DFT results

r²SCAN predicts that Y₃SiO in Pnma has a shear modulus of 56 GPa and an E-modulus of 139 GPa.